First-principles data

crystal; space group; case; functional; remark; result
TiRhAl5; #123; -; PET-OMat-S (machine-learned potential); -; heat of formation -0.6 eV per atom
ordered Mg0.75Hg0.25Te; #215; +1.5% uniaxial deformation along [001]; r²SCAN+D3(BJ); -; "E_strain 0.496 meV atom⁻¹; applied uniaxial stress (σ > 0 for tension) 0.353 GPa"
Y2SnTe4; #12; -; HSE06; -; "a 16.53 Å; length of lattice vector b 4.397 Å; cell length c 7.633 Å; mass density 5.355 g/cm3; average nearest-neighbor distance ⟨d_NN⟩ 3.066 Å; conventional unit-cell parameter β 115.6 degrees"
K2Li2PtO4; #12; -; r2SCAN; -; theoretical band-gap energy 1.7 eV
BaPb2F6; #71; -; r2SCAN; doubtful; directional harmonic mean hole mass ⟨1/m_h*⟩⁻¹ 2.886 m_e
V4CN3; #10; same cell size and shape as Nb4CN3; PBEsol; doubtful; intrinsic resistivity at 300 K 110 μΩ·cm
1T-TiTe2; P-3m1; +0.5% uniaxial strain along [1-100]; rVV10; -; lowest optical phonon frequency at Γ (imaginary shown as negative) 95.11 cm^-1
InGa2P2As; #119; -; evGW0@r²SCAN; -; theoretical band-gap energy 1.7 eV
W3Cr5; #123; -; r²SCAN-L; -; heat of formation 0.1 eV per atom
Ti2VGe6; #21; -; PET-MAD-S 1.6 (machine-learned potential); -; "Voigt–Reuss–Hill shear modulus 85.74 GPa; VRH-averaged elastic modulus E 206.9 GPa; Poisson's ratio (Voigt–Reuss–Hill average) 0.206; polycrystalline longitudinal sound velocity 5.738 km/s; transverse elastic wave velocity in the polycrystal 3.490 km/s; Debye temperature from elastic constants 462.7 K"
SrMgO4; #5; -; PBEsol; -; atomic volume 12 Å³ per atom
Lu2S3; #70; -; PBEsol; -; atomic volume 23 Å³ per atom
ScFeGa5; #123; -; HISS; -; electronic density of states near the Fermi level (within about 0.2 eV) 0.296 states/eV per atom
InSn2Sb; R3m; -; HSE06; -; heat of formation 0.1 eV per atom
Sr4GeTeI2; #10; +1.5% uniaxial deformation along [100]; PET-OMAD-S (machine-learned potential); -; lowest optical phonon frequency at Γ (imaginary shown as negative) 31.47 cm^-1
BaNiGe; #129; -; PBEsol; -; heat of formation -0.5 eV per atom